Within r2SCAN+rVV10, Cd2Na (P6/mmm) is found to have a ratio of the second-greatest to the greatest of the three principal plasma energies of 0.77, a share of sunlight that a flat surface absorbs of 24 %, a transmittance of daylight through a film 10 nm thick of 16 %, a plasmonic quality −ε1/ε2 at 633 nm of 0.31, a reflectance at 633 nm of 70 % and a contrast of the reflectance between polarisations at 633 nm of 9 points.